Task: estimate the hybrid DFT (HSE06) result for the point defect S_O in IGZO (InGaZnO4) (P2/m, #10) (Ga and Zn ordered in rows, charge +3, spin 1/2, on the O site with 3 In and 1 Zn at a mean 2.12 Å, about C1 symmetry, nucleus: O with 1 S at 1.63 Å, 1 Ga at 1.98 Å and 1 Zn at 2.19 Å, 1.63 Å from the atom with the most spin) (remark: this charge is never the stable one).
Answer: p contribution to the site's PAW-sphere spin magnetisation 0.057 electrons

Task: estimate the HSE06 on r2SCAN geometries result for an O atom (bonded to 3 Ga; 2.58 Å from the defect) at an O vacancy (charge 0; the missing O was bonded to 3 Ga; nearest metals Ga at 1.5 Å, Ga at 1.6 Å, Ga at 2.2 Å, Ga at 3.5 Å and Ga at 3.9 Å) in amorphous In-Ga oxide (In:Ga = 1:5) (remark: such values missed their lab check; a learned potential made the glass).
Answer: NQCC C_Q for ¹⁷O 6.29 MHz

Task: estimate the ωB97M-V//ωB97X-D3(BJ) result for the gas-phase dissociative ionization e⁻ + GaMe2(nBu) → GaMe(nBu)⁺ + CH3 + 2 e⁻ (remark: not checked against measurements).
Answer: thermochemical reaction threshold ΔE(0 K) 8.78 eV

Task: estimate the r2SCAN+rVV10 result for the etch step (*O)3Si(OH) + HF(g) → (*O)2SiF(OH) + *OH (HF breaking the Si-O back bond) on amorphous SiO2 carrying 2.1 O-bound trimethylsilyl groups and 2.1 OH on each square nanometer (Si center with Si-O distances of 1.60, 1.61, 1.62 and 1.65 Å before reaction, 1.60 Å bond cleaved, 1.45 nm² simulation cell) (remark: not checked against measurements; one patch of a glass that a learned potential made; one site of one small amorphous model).
Answer: E_ads of the reactant (negative if bound) -0.48 eV, energy of reaction (infinitely separated reactants to product) 0.45 eV and reaction energy at the most favourable site found (product relative to separated reactants) -0.71 eV

Task: estimate the RPBE//rev-vdW-DF2 result for incoming Si atom adsorbed on Rh(111) with 7.9 CO per nm² already on the surface (supercell area of 1.01 nm²) (remark: the same calculation in rev-vdW-DF2 missed its lab check on clean surfaces).
Answer: formation energy relative to SiH4(g) and H2(g) -0.29 eV and E_ads − E_ads(clean surface), positive if weaker 0.76 eV

Task: estimate the PBEsol on rescaled r2SCAN geometries result for an unsupported 3.1-nm-thick nanosheet with (111) faces, made of copper (Cu) (Fm-3m, #225) (slab of 15 atomic layers, ordered N adlayer (9 atoms/nm²) on the top surface) (remark: not checked against measurements).
Answer: surface binding energy per adsorbed N atom with respect to ½ N2 (negative if favourable, not ZPE-corrected) 1.74 eV

Task: estimate the rev-vdW-DF2 result for gaseous Co(C13H14) (C13H14 has SMILES c1c[cH-]c(CCCc2ccc[cH-]2)c1) (from the crystal with space group Pc, 2 formula units per primitive cell).
Answer: total dipole moment 0.76 D and Co-C bond length (avg.) 2.085 Å

Task: estimate the ωB97M-V//ωB97X-D3(BJ) result for the gas-phase proton-transfer reaction GeH4 + HI → GeH3I + H2.
Answer: Eckart κ(T) for the highest transition state at T = 100 °C 1.8, Eckart κ(T) for the highest transition state at T = 200 °C 1.4, Eckart κ(T) for the highest transition state at T = 300 °C 1.3 and Eckart κ(T) for the highest transition state at T = 400 °C 1.2